We ran r²SCAN on HSE06 geometries on Y on Al's site next to a vacancy of Al in wurtzite AlN (P63mc) (charge -2, spin 1/2, about Cs symmetry, nucleus: N with 3 Al at 1.86 Å, with the most spin) (remark: in a test radical the isotropic part was over 25% off the all-electron value) and found that its ¹⁴N isotropic hyperfine coupling constant is 46.8 MHz and its axial part b of the ¹⁴N hyperfine interaction (A∥ = a_iso + 2b) is 35.4 MHz.
We ran r²SCAN on HSE06 geometries on N on the B site in cubic boron nitride (F-43m) (charge -1, spin 1/2, about Cs symmetry, nucleus: N with 3 B at 1.48 to 1.51 Å, with the most spin) (remark: in a test radical the isotropic part was over 25% off the all-electron value) and found that its ¹⁴N isotropic hyperfine coupling constant is 73.5 MHz and its axial part b of the ¹⁴N hyperfine interaction (A∥ = a_iso + 2b) is 23.4 MHz.
When Fe on Ga's site next to P on N's site in wurtzite GaN (P63mc) (charge 0, spin 5/2, about C3v symmetry, nucleus: N with 3 Ga at 1.94 Å and 1 Fe at 1.95 Å, 1.95 Å from the atom with the most spin, mean of 3 alike) is calculated with HSE, the ¹⁴N isotropic hyperfine coupling constant is 4.33 MHz, the axial part b of the ¹⁴N hyperfine interaction (A∥ = a_iso + 2b) is 0.88 MHz, the ¹⁴N nuclear quadrupole coupling constant is -1.18 MHz, the nuclear quadrupole coupling asymmetry η is 0.27, the net spin within the atom's Voronoi cell is 0.164 electrons and the atomic s spin population ρ_s (PAW sphere) is 0.008 electrons.